Relaxed structures from a DFT study of Cu on Si's site at the 30° Shockley partial in Si (Fd-3m)

They can include metastable forms and reference structures, such as a clean host or a free molecule. Learned potentials proposed many of the starting structures, and made any amorphous part.

The defect in the dipole's cell (CuSi575, charge -1), relaxed in r2SCAN:
576
Lattice="20.5541 -18.8822 0.9265 19.5229 18.8822 -0.7957 0 0 15.3992" pbc="T T T"
Si 11.99 9.039 -0.328
Si 27.571 9.814 -0.259
Si 16.498 5.895 -0.156
Si 25.388 6.662 -0.167
Si 25.364 9.012 -0.182
Si 14.227 9.831 -0.213
Si 14.244 12.204 -0.201
Si 16.551 3.537 -0.087
Si 23.233 3.525 -0.065
Si 23.176 5.878 -0.122
Si 18.725 6.672 -0.126
Si 18.704 9.029 -0.145
Si 20.929 9.807 -0.137
Si 20.935 12.165 -0.112
Si 23.157 12.947 -0.135
Si 16.49 12.972 -0.128
Si 16.541 15.335 -0.06
Si 23.192 15.304 -0.071
Si 21.023 2.74 -0.045
Si 18.792 16.11 -0.029
Si 12.38 -0.412 0.138
Si 18.916 -0.397 0.081
Si 14.552 0.39 0.066
Si 21.122 0.385 0.064
Si 12.422 -2.781 0.264
Si 25.759 -2.752 0.251
Si 10.288 -6.04 0.437
Si 10.284 -3.731 0.435
Si 30.294 -3.474 0.408
Si 30.294 -5.849 0.485
Si 8.049 -6.736 0.556
Si 5.877 -2.776 0.668
Si 32.484 -2.575 0.664
Si 5.954 -0.395 0.845
Si 3.79 0.407 0.937
Si 39.551 -0.405 1.069
Si 37.361 0.399 1.109
Si 4.067 2.763 1.16
Si 6.335 3.53 1.24
Cu 32.841 -0.404 1.317
Si 6.379 5.895 1.315
Si 33.127 3.586 1.443
Si 33.133 5.926 1.485
Si 8.627 6.653 1.513
Si 28.711 6.698 1.619
Si 28.692 9.039 1.636
Si 10.874 9.858 1.567
Si 9.188 -0.627 1.715
Si 10.952 2.695 1.676
Si 30.959 2.738 1.697
Si 13.136 5.885 1.673
Si 26.513 5.883 1.745
Si 15.351 9.044 1.724
Si 13.175 3.521 1.758
Si 26.561 3.529 1.803
Si 19.843 5.882 1.808
Si 15.365 6.679 1.752
Si 22.062 6.662 1.802
Si 22.038 9.015 1.785
Si 17.585 9.82 1.774
Si 24.255 9.794 1.751
Si 24.253 12.144 1.772
Si 17.598 12.181 1.797
Si 19.831 12.957 1.82
Si 24.487 0.384 1.948
Si 17.681 2.746 1.86
Si 24.359 2.738 1.86
Si 19.9 3.527 1.868
Si 19.88 15.315 1.889
Si 22.109 16.105 1.877
Si 15.598 -0.4 2.039
Si 22.279 -0.402 1.979
Si 28.882 -0.382 1.993
Si 11.247 0.368 2.034
Si 17.803 0.393 2.003
Si 17.971 -16.114 2.095
Si 20.194 -15.319 2.077
Si 20.176 -3.536 2.111
Si 15.724 -2.755 2.126
Si 22.394 -2.756 2.116
Si 20.242 -12.962 2.151
Si 15.819 -12.166 2.205
Si 22.47 -12.18 2.165
Si 15.82 -9.817 2.23
Si 22.485 -9.82 2.194
Si 18.035 -9.029 2.191
Si 24.716 -9.043 2.239
Si 18.013 -6.676 2.178
Si 24.704 -6.682 2.219
Si 13.569 -5.91 2.242
Si 20.23 -5.891 2.167
Si 13.526 -3.556 2.191
Si 26.9 -3.535 2.216
Si 26.934 -5.896 2.294
Si 9.17 -2.888 2.326
Si 29.118 -2.716 2.281
Si 29.201 -9.846 2.394
Si 11.389 -9.074 2.352
Si 11.375 -6.735 2.371
Si 31.441 -6.638 2.442
Si 31.004 0.459 2.432
Si 6.943 -5.963 2.499
Si 6.961 -3.623 2.543
Si 33.671 -5.816 2.608
Si 33.681 -3.413 2.619
Si 7.259 0.364 2.694
Si 35.967 -2.722 2.777
Si 2.72 -0.408 2.856
Si 0.531 0.4 2.906
Si 36.178 -0.359 2.991
Si 34.009 0.533 3.081
Si 7.48 2.706 3.147
Si 34.216 2.845 3.36
Si 32.031 6.703 3.431
Si 9.75 3.436 3.532
Si 29.817 3.668 3.548
Si 9.755 5.829 3.471
Si 29.799 5.985 3.547
Si 11.99 9.043 3.519
Si 11.989 6.659 3.57
Si 27.586 9.799 3.587
Si 14.22 9.852 3.624
Si 14.228 12.235 3.626
Si 14.319 2.738 3.724
Si 27.667 2.75 3.729
Si 16.493 5.89 3.692
Si 23.186 5.878 3.724
Si 18.721 6.67 3.723
Si 25.399 6.665 3.676
Si 18.703 9.028 3.701
Si 25.371 9.016 3.665
Si 20.93 9.808 3.711
Si 20.941 12.166 3.733
Si 23.166 12.948 3.712
Si 16.479 12.983 3.714
Si 21.031 2.741 3.802
Si 16.544 3.531 3.763
Si 23.241 3.523 3.781
Si 16.519 15.347 3.775
Si 23.213 15.307 3.772
Si 18.77 16.116 3.82
Si 18.958 -0.395 3.919
Si 25.527 -0.404 3.925
Si 14.44 0.387 3.946
Si 21.164 0.387 3.901
Si 27.704 0.384 3.864
Si 21.279 -16.114 3.994
Si 16.905 -15.287 4.048
Si 23.52 -15.322 4.019
Si 19.055 -2.75 4.025
Si 12.228 -0.43 4.044
Si 23.577 -12.962 4.093
Si 16.928 -12.941 4.114
Si 19.144 -12.162 4.084
Si 19.148 -9.809 4.114
Si 21.37 -9.03 4.116
Si 21.349 -6.675 4.102
Si 16.9 -5.894 4.104
Si 23.573 -5.899 4.128
Si 16.847 -3.541 4.051
Si 23.522 -3.543 4.065
Si 12.415 -2.777 4.121
Si 25.742 -2.752 4.103
Si 25.819 -12.186 4.157
Si 12.508 -9.847 4.248
Si 25.844 -9.819 4.178
Si 14.712 -9.036 4.165
Si 14.691 -6.686 4.155
Si 28.093 -6.654 4.244
Si 28.084 -9.035 4.293
Si 10.245 -5.922 4.293
Si 30.329 -5.822 4.336
Si 10.225 -3.56 4.298
Si 30.344 -3.431 4.269
Si 8.047 -6.735 4.406
Si 5.918 -2.796 4.509
Si 32.626 -2.673 4.604
Si 6.135 -0.434 4.632
Si 3.929 0.39 4.739
Si 30.914 0.616 4.84
Si 39.463 -0.398 4.931
Si 33 -0.349 5.031
Si 37.259 0.409 4.979
Si 4.087 2.754 4.998
Si 6.349 3.52 5.072
Si 6.387 5.889 5.155
Si 33.128 3.643 5.298
Si 33.136 5.97 5.35
Si 30.931 2.877 5.421
Si 8.632 6.65 5.357
Si 10.874 9.853 5.418
Si 10.925 2.681 5.541
Si 13.127 5.875 5.525
Si 28.707 6.7 5.51
Si 28.692 9.04 5.506
Si 13.16 3.506 5.611
Si 26.552 3.537 5.649
Si 26.505 5.889 5.601
Si 15.358 6.677 5.595
Si 22.065 6.661 5.647
Si 15.347 9.046 5.561
Si 22.038 9.014 5.631
Si 17.584 9.818 5.618
Si 24.255 9.791 5.599
Si 24.25 12.14 5.625
Si 17.598 12.18 5.634
Si 28.962 -0.362 5.743
Si 17.686 2.747 5.706
Si 24.351 2.74 5.717
Si 19.903 3.528 5.714
Si 19.846 5.883 5.654
Si 19.833 12.957 5.662
Si 19.884 15.316 5.724
Si 22.117 16.106 5.713
Si 15.633 -0.401 5.844
Si 17.829 0.394 5.823
Si 24.444 0.387 5.844
Si 20.184 -15.319 5.934
Si 22.247 -0.402 5.861
Si 17.954 -16.111 5.958
Si 20.236 -12.96 6.003
Si 22.466 -12.174 6.018
Si 22.486 -9.815 6.045
Si 18.038 -9.023 6.044
Si 18.012 -6.672 6.033
Si 20.228 -5.89 6.021
Si 13.533 -3.56 6.039
Si 20.173 -3.536 5.964
Si 15.729 -2.755 5.967
Si 22.388 -2.755 5.97
Si 11.093 0.348 5.984
Si 15.828 -12.151 6.056
Si 15.823 -9.805 6.084
Si 24.719 -9.035 6.091
Si 24.712 -6.672 6.068
Si 13.574 -5.913 6.085
Si 26.946 -5.881 6.141
Si 26.915 -3.514 6.061
Si 29.15 -2.696 6.13
Si 29.202 -9.849 6.243
Si 11.389 -9.076 6.178
Si 11.378 -6.739 6.173
Si 31.443 -6.644 6.301
Si 9.145 -2.879 6.304
Si 6.938 -5.967 6.353
Si 6.944 -3.629 6.421
Si 33.685 -5.87 6.491
Si 33.717 -3.498 6.552
Si 2.769 -0.405 6.642
Si 7.098 0.391 6.644
Si 35.987 -2.751 6.654
Si 0.572 0.399 6.7
Si 36.161 -0.389 6.918
Si 9.146 -0.626 6.957
Si 7.451 2.722 7.016
Si 33.959 0.426 7.058
Si 34.165 2.786 7.19
Si 9.747 5.832 7.325
Si 32.028 6.725 7.295
Si 9.735 3.443 7.388
Si 29.853 3.552 7.418
Si 29.83 5.908 7.409
Si 11.985 6.655 7.42
Si 11.991 9.036 7.369
Si 27.572 9.812 7.438
Si 16.498 5.897 7.537
Si 25.388 6.664 7.53
Si 18.703 9.03 7.548
Si 25.365 9.013 7.517
Si 14.23 9.823 7.48
Si 14.252 12.192 7.49
Si 14.333 2.738 7.57
Si 27.663 2.763 7.576
Si 16.551 3.538 7.609
Si 23.232 3.527 7.633
Si 23.176 5.88 7.577
Si 18.725 6.672 7.57
Si 20.929 9.807 7.559
Si 20.934 12.164 7.582
Si 23.157 12.946 7.561
Si 16.497 12.96 7.566
Si 16.554 15.319 7.634
Si 23.191 15.303 7.624
Si 25.628 -0.397 7.749
Si 27.838 0.416 7.672
Si 21.022 2.741 7.655
Si 18.799 16.108 7.669
Si 21.291 -16.117 7.836
Si 12.381 -0.413 7.838
Si 18.914 -0.396 7.782
Si 14.553 0.39 7.765
Si 21.119 0.387 7.765
Si 16.865 -15.313 7.905
Si 23.531 -15.326 7.857
Si 23.582 -12.965 7.936
Si 19.133 -12.173 7.937
Si 16.838 -3.537 7.903
Si 23.53 -3.536 7.912
Si 19.045 -2.75 7.877
Si 16.911 -12.957 7.968
Si 25.824 -12.194 8.001
Si 19.145 -9.816 7.964
Si 25.845 -9.824 8.026
Si 14.707 -9.033 8.02
Si 21.369 -9.032 7.967
Si 14.681 -6.684 8.01
Si 21.353 -6.675 7.95
Si 16.891 -5.891 7.957
Si 23.579 -5.894 7.977
Si 12.422 -2.782 7.964
Si 25.756 -2.748 7.95
Si 12.492 -9.816 8.107
Si 28.083 -9.039 8.141
Si 28.087 -6.658 8.095
Si 10.289 -6.043 8.137
Si 10.284 -3.733 8.135
Si 30.326 -3.441 8.135
Si 30.322 -5.832 8.192
Si 8.05 -6.737 8.254
Si 5.877 -2.779 8.365
Si 32.599 -2.708 8.496
Si 5.955 -0.396 8.537
Si 3.792 0.407 8.624
Si 39.56 -0.407 8.756
Si 37.371 0.398 8.802
Si 4.067 2.761 8.857
Si 6.335 3.528 8.938
Si 32.833 -0.377 8.993
Si 6.378 5.893 9.014
Si 33.123 3.601 9.161
Si 33.135 5.94 9.195
Si 8.627 6.649 9.211
Si 28.703 6.714 9.33
Si 28.689 9.05 9.342
Si 10.875 9.844 9.268
Si 9.186 -0.628 9.412
Si 10.952 2.694 9.375
Si 30.915 2.863 9.381
Si 13.136 5.882 9.372
Si 26.507 5.892 9.449
Si 15.367 6.674 9.448
Si 15.354 9.036 9.42
Si 13.175 3.518 9.456
Si 26.553 3.539 9.506
Si 19.843 5.885 9.507
Si 22.062 6.663 9.502
Si 22.037 9.016 9.483
Si 17.588 9.812 9.471
Si 24.255 9.795 9.451
Si 24.252 12.144 9.471
Si 17.603 12.171 9.495
Si 19.835 12.952 9.518
Si 17.681 2.749 9.56
Si 24.353 2.743 9.562
Si 19.9 3.529 9.568
Si 19.885 15.309 9.587
Si 22.113 16.103 9.574
Si 15.598 -0.399 9.74
Si 22.271 -0.4 9.684
Si 28.838 -0.377 9.67
Si 11.246 0.366 9.733
Si 17.803 0.395 9.704
Si 24.476 0.389 9.655
Si 17.969 -16.116 9.797
Si 20.193 -15.32 9.777
Si 20.241 -12.963 9.85
Si 20.174 -3.536 9.81
Si 15.724 -2.753 9.827
Si 22.39 -2.754 9.815
Si 15.823 -12.16 9.911
Si 22.47 -12.18 9.864
Si 15.821 -9.812 9.933
Si 22.486 -9.82 9.894
Si 18.036 -9.028 9.892
Si 24.718 -9.041 9.939
Si 18.013 -6.675 9.878
Si 24.707 -6.679 9.917
Si 13.569 -5.908 9.944
Si 20.229 -5.891 9.867
Si 13.526 -3.554 9.892
Si 26.9 -3.527 9.914
Si 26.938 -5.89 9.994
Si 9.169 -2.888 10.025
Si 29.125 -2.707 9.996
Si 30.908 0.602 9.993
Si 29.201 -9.851 10.094
Si 11.389 -9.07 10.063
Si 11.375 -6.732 10.077
Si 31.448 -6.655 10.15
Si 6.943 -5.965 10.199
Si 6.96 -3.625 10.242
Si 33.698 -5.898 10.337
Si 33.742 -3.534 10.401
Si 7.255 0.362 10.39
Si 36.014 -2.773 10.496
Si 2.735 -0.41 10.545
Si 0.552 0.397 10.592
Si 36.302 -0.42 10.718
Si 7.479 2.703 10.845
Si 34.134 0.365 10.852
Si 34.206 2.746 11.032
Si 32.037 6.695 11.148
Si 9.749 3.432 11.231
Si 9.753 5.824 11.171
Si 11.991 9.032 11.221
Si 29.806 3.7 11.276
Si 29.795 6.009 11.262
Si 11.988 6.651 11.27
Si 14.229 9.818 11.333
Si 27.584 9.801 11.296
Si 14.319 2.739 11.424
Si 27.662 2.762 11.432
Si 16.493 5.891 11.394
Si 23.185 5.88 11.427
Si 18.721 6.67 11.424
Si 25.397 6.668 11.382
Si 18.703 9.028 11.403
Si 25.369 9.019 11.368
Si 20.93 9.808 11.411
Si 14.247 12.185 11.351
Si 20.942 12.165 11.435
Si 23.166 12.948 11.412
Si 16.492 12.954 11.422
Si 21.03 2.743 11.504
Si 16.544 3.532 11.464
Si 23.241 3.525 11.485
Si 16.542 15.311 11.499
Si 23.214 15.306 11.473
Si 18.786 16.104 11.525
Si 18.957 -0.394 11.621
Si 25.533 -0.4 11.625
Si 14.439 0.388 11.647
Si 21.163 0.389 11.606
Si 27.71 0.396 11.569
Si 21.282 -16.117 11.692
Si 16.887 -15.322 11.75
Si 23.522 -15.323 11.716
Si 19.054 -2.749 11.726
Si 12.226 -0.429 11.744
Si 16.918 -12.965 11.815
Si 23.578 -12.964 11.792
Si 19.136 -12.176 11.785
Si 19.144 -9.819 11.813
Si 21.367 -9.036 11.815
Si 21.347 -6.679 11.8
Si 16.901 -5.894 11.805
Si 23.571 -5.9 11.827
Si 16.847 -3.54 11.751
Si 23.518 -3.543 11.761
Si 12.414 -2.776 11.821
Si 25.736 -2.75 11.8
Si 25.819 -12.189 11.856
Si 25.843 -9.821 11.878
Si 14.713 -9.035 11.869
Si 14.691 -6.685 11.857
Si 28.09 -6.661 11.944
Si 12.512 -9.851 11.957
Si 28.082 -9.04 11.992
Si 10.243 -5.918 11.995
Si 30.327 -5.838 12.036
Si 10.223 -3.556 11.998
Si 30.343 -3.451 11.976
Si 8.045 -6.733 12.11
Si 5.918 -2.797 12.209
Si 32.631 -2.727 12.319
Si 6.135 -0.434 12.333
Si 3.928 0.388 12.44
Si 30.976 0.58 12.455
Si 39.526 -0.411 12.631
Si 37.347 0.394 12.681
Si 4.086 2.753 12.697
Si 33.043 -0.419 12.784
Si 6.348 3.517 12.771
Si 6.386 5.886 12.855
Si 33.157 3.561 13.003
Si 33.15 5.91 13.048
Si 30.946 2.836 13.106
Si 8.631 6.646 13.056
Si 10.872 9.845 13.117
Si 10.924 2.681 13.241
Si 13.126 5.874 13.227
Si 28.71 6.696 13.231
Si 28.693 9.038 13.216
Si 13.159 3.505 13.312
Si 26.507 5.889 13.305
Si 15.359 6.671 13.303
Si 22.063 6.662 13.349
Si 15.35 9.036 13.275
Si 22.036 9.015 13.333
Si 17.586 9.813 13.325
Si 24.253 9.793 13.302
Si 24.248 12.142 13.327
Si 17.603 12.174 13.349
Si 29.006 -0.367 13.418
Si 17.685 2.748 13.407
Si 24.356 2.74 13.421
Si 19.902 3.529 13.416
Si 26.557 3.536 13.36
Si 19.845 5.884 13.356
Si 19.837 12.954 13.367
Si 19.89 15.312 13.434
Si 22.121 16.106 13.417
Si 15.632 -0.4 13.545
Si 17.827 0.395 13.524
Si 20.187 -15.32 13.633
Si 22.257 -0.402 13.562
Si 24.459 0.386 13.551
Si 17.963 -16.121 13.657
Si 20.238 -12.963 13.703
Si 22.466 -12.176 13.717
Si 22.485 -9.817 13.744
Si 18.036 -9.03 13.744
Si 18.012 -6.677 13.732
Si 20.228 -5.893 13.72
Si 13.532 -3.559 13.739
Si 20.173 -3.537 13.663
Si 15.729 -2.755 13.668
Si 22.39 -2.756 13.67
Si 11.091 0.348 13.685
Si 15.827 -12.167 13.757
Si 15.822 -9.816 13.783
Si 24.717 -9.038 13.79
Si 24.709 -6.675 13.765
Si 13.574 -5.912 13.785
Si 26.941 -5.885 13.838
Si 26.903 -3.518 13.751
Si 29.133 -2.708 13.82
Si 29.2 -9.854 13.943
Si 11.389 -9.076 13.88
Si 11.378 -6.738 13.873
Si 31.438 -6.656 14.003
Si 9.143 -2.876 14.004
Si 6.936 -5.964 14.056
Si 6.943 -3.626 14.122
Si 33.684 -5.89 14.189
Si 33.7 -3.527 14.274
Si 35.981 -2.765 14.348
Si 7.094 0.392 14.347
Si 2.779 -0.406 14.353
Si 0.585 0.396 14.417
Si 36.227 -0.404 14.577
Si 9.144 -0.624 14.659
Si 7.45 2.723 14.717
Si 34.029 0.275 14.859
Si 34.178 2.68 14.91
Si 9.747 5.833 15.025
Si 32.034 6.703 14.981
Si 9.734 3.444 15.088
Si 29.891 3.488 15.136
Si 29.848 5.862 15.111
Si 11.984 6.658 15.122
Si 14.332 2.739 15.271
Si 27.682 2.749 15.277
Si 25.664 -0.4 15.449
Si 27.889 0.405 15.376
Si 21.292 -16.118 15.537
Si 16.853 -15.337 15.602
Si 23.531 -15.328 15.557
Si 23.58 -12.969 15.636
Si 19.129 -12.181 15.637
Si 21.352 -6.677 15.65
Si 16.839 -3.539 15.602
Si 23.532 -3.537 15.611
Si 19.046 -2.751 15.577
Si 16.909 -12.977 15.667
Si 25.821 -12.2 15.7
Si 19.144 -9.823 15.664
Si 25.838 -9.833 15.724
Si 14.706 -9.039 15.716
Si 21.367 -9.035 15.666
Si 14.681 -6.688 15.708
Si 16.89 -5.894 15.655
Si 23.579 -5.896 15.676
Si 12.494 -9.831 15.798
Si 28.073 -9.051 15.839
Si 28.071 -6.677 15.792
